detailed balance with unit sticking on rev-vdW-DF2 run on C2H2 on Rh(100) (remark: this method missed its lab check on binding energies) finished: desorption rate constant at 200 °C, log10(k/s⁻¹) = -18.3, desorption rate constant at 300 °C, log10(k/s⁻¹) = -12.1, desorption rate constant at 400 °C, log10(k/s⁻¹) = -7.8
r2SCAN with half a core hole run on amorphous oxide of In and Ga in the atomic ratio 1:2, O atom (of a hydroxyl; neighbours Ga at 1.86 Å (which has 5 O), In at 2.28 Å (5 O); H at 0.973 Å; 0.97 Å from the defect) at interstitial H (charge +1; as a hydroxyl; nearest metals Ga at 2.5 Å, In at 2.9 Å, In at 2.9 Å, Ga at 3.0 Å and Ga at 3.2 Å), broadening of 1 eV, energy axis shifted so the ZnO peak matches experiment (remark: such values missed their lab check; a learned potential made the glass; the structure isn't a minimum in HSE06) finished: onset energy of the oxygen K-edge NEXAFS spectrum at the 0.25 Mb level = 534.06 eV, O K-edge XAS intensity-weighted average energy (IWAE, 528–548 eV) = 539.95 eV, E_peak (O K-edge XAS, peak 1 of 2) = 535.3 eV, absorption peak position E_peak at the O K edge (peak 2 of 2) = 538.1 eV